Computed values

## PrNpO2I2 in P4mm
r2SCAN+rVV10 shifted to the HSE06 gap results
ordinary index n_o at 589 nm (E ⊥ c): 2.22
refractive index n_c at 589 nm: 2.08

## SbF3 in Ama2
r2SCAN shifted to the HSE06 gap+SOC results
refractive index at 589 nm for light polarized along a: 1.77
index of refraction for b-polarized light (589 nm): 1.70
refractive index n_c at 589 nm: 1.72
expt.: refractive index 1.574 (at 589 nm, least principal value), refractive index 1.62 (at 589 nm, middle principal value)

## RbBa2ReN4 in Pmn2_1
r2SCAN shifted to the HSE06 gap results
refractive index at 589 nm for light polarized along a: 2.39
index of refraction for b-polarized light (589 nm): 2.35
refractive index n_c at 589 nm: 2.36

## (NH4)2MgF4 in P21/c
r2SCAN+rVV10 shifted to the HSE06 gap results
refractive index at 589 nm nearly normal to the ab plane: 1.43
index of refraction for b-polarized light (589 nm): 1.44
589 nm refractive index along an indicatrix axis inclined at 3° to a: 1.44

## Cs2InP in Amm2
r2SCAN+rVV10 shifted to the HSE06 gap results
refractive index at 589 nm for light polarized along a: 3.31
index of refraction for b-polarized light (589 nm): 2.08
refractive index n_c at 589 nm: 2.78

## Mg2PoSe in I-42d
r2SCAN shifted to the HSE06 gap+SOC results
ordinary index n_o at 589 nm (E ⊥ c): 2.63
refractive index n_c at 589 nm: 2.62

## TlAgScCl6 in C2
r2SCAN+rVV10 shifted to the HSE06 gap results
589 nm refractive index along an indicatrix axis inclined at 30° to a: 1.52
refractive index at 589 nm at 25° to the c axis: 1.73
index of refraction for b-polarized light (589 nm): 2.08

## Rb2CuCoCl6 in C2/m
r2SCAN+U shifted to the HSE06 gap results
refractive index at 589 nm normal to the bc plane: 1.96
index of refraction for b-polarized light (589 nm): 2.35
refractive index n_c at 589 nm: 2.35